## clean Ru(0001), band of the rock of CH3 bonded to C (mixed with the symmetric N-C stretch of CH bonded to two C and N; the 4th highest in wavenumber of 5 such; one mode per cell) at the reacting site after the step SiH3(NiPr2) → SiH3* + NiPr2*, cell covering 1.0 square nanometres
r2SCAN+rVV10 results
remark: such values missed their lab check in r2SCAN+rVV10; the product may have lower forms
ν̃_harm: 663 1/cm
harmonic frequency with H replaced by D: 551 1/cm

## α-Al2O3 [R-3c, rhombohedral], C at the Al position adjacent to La at the Al position, charge +2, spin 1/2, about C1 symmetry, nucleus: O with 3 Al at 1.79 to 1.98 Å, 2.08 Å from the atom with the most spin
PBEsol on HSE06 geometries results
¹⁷O A_iso: -62.0 MHz
uniaxial hyperfine constant b of the oxygen-17 nucleus (A∥ = a + 2b): -51.6 MHz
N↑ − N↓ in the atom's Voronoi cell: 0.322 electrons